Within PBEsol on rescaled r²SCAN geometries, O bound to the Ti vacancy in TiAlN₂ [I4₁/amd] (O next to 1 N and 1 Al, one Al atom moved from its own site to a site of Ti, host N displaced off the lattice sites) (remark: not checked against measurements; a site further from the vacancy may bind it more; the lone vacancy reconstructs, with one Al atom moved from its own site to a site of Ti) is found to have an interstitial O–vacancy binding energy without zero-point correction (positive = attractive) of 0.04 eV and an Eb(O–vacancy) for interstitial O (positive = bound, incl. r²SCAN ZPE) of 0.02 eV. Within RPBE on rescaled r²SCAN geometries, O bound to the Si vacancy in CoSi [P2₁3] (1 Si and 3 Co around the oxygen atom) (remark: not checked against measurements) is found to have an interstitial O–vacancy binding energy without zero-point correction (positive = attractive) of 1.91 eV and an Eb(O–vacancy) for interstitial O (positive = bound, incl. r²SCAN ZPE) of 1.93 eV. Within PBEsol on rescaled r²SCAN geometries, the O–vacancy complex in W [Pm-3n] (lowest-energy W site, O coordinated by 4 W) (remark: not checked against measurements) is found to have an interstitial O–vacancy binding energy without zero-point correction (positive = attractive) of 1.67 eV and an Eb(O–vacancy) for interstitial O (positive = bound, incl. r²SCAN ZPE) of 1.71 eV. O bound to the Si vacancy in Ti₅Si₃ [P6₃/mcm] (O in 3-fold Ti coordination) was studied in RPBE on rescaled r²SCAN geometries (remark: not checked against measurements; a site further from the vacancy may bind it more), where its interstitial O–vacancy binding energy without zero-point correction (positive = attractive) equals -0.60 eV and its Eb(O–vacancy) for interstitial O (positive = bound, incl. r²SCAN ZPE) equals -0.59 eV. O trapped at a vacancy of Ti in Ti2N [P42/mnm] (O next to 5 Ti and 2 N) was studied in r2SCAN (remark: not checked against measurements), where its interstitial O–vacancy binding energy without zero-point correction (positive = attractive) equals 0.42 eV and its Eb of interstitial O to the vacancy (with ZPE, Eb > 0 for attraction) equals 0.42 eV. Within r²SCAN+rVV10 on rescaled r²SCAN geometries, O bound to the Al vacancy in RhAl [Pm-3m] (O coordination: 4 Al + 1 Rh, one Rh atom shifted from Rh site to Al site) (remark: not checked against measurements) is found to have an interstitial O–vacancy binding energy without zero-point correction (positive = attractive) of 0.28 eV and an Eb(O–vacancy) for interstitial O (positive = bound, incl. r²SCAN ZPE) of 0.29 eV. Within RPBE on rescaled r²SCAN geometries, O bound to the Al vacancy in Mo₃Al [Pm-3n] (O in 4-fold Mo coordination) (remark: not checked against measurements) is found to have an interstitial O–vacancy binding energy without zero-point correction (positive = attractive) of 1.65 eV and an Eb(O–vacancy) for interstitial O (positive = bound, incl. r²SCAN ZPE) of 1.68 eV. The O–vacancy complex in Cu [Fm-3m] (O in 4-fold Cu coordination) was studied in r²SCAN+rVV10 on rescaled r²SCAN geometries (remark: not checked against measurements), where its interstitial O–vacancy binding energy without zero-point correction (positive = attractive) equals 0.99 eV and its Eb(O–vacancy) for interstitial O (positive = bound, incl. r²SCAN ZPE) equals 1.02 eV. Within r2SCAN, O bound to the Si vacancy in TiSi₂ [Cmcm] (lowest-energy Si site, O coordinated by 1 Si and 2 Ti) (remark: not checked against measurements) is found to have an interstitial O–vacancy binding energy without zero-point correction (positive = attractive) of 1.19 eV and an Eb of interstitial O to the vacancy (with ZPE, Eb > 0 for attraction) of 1.21 eV.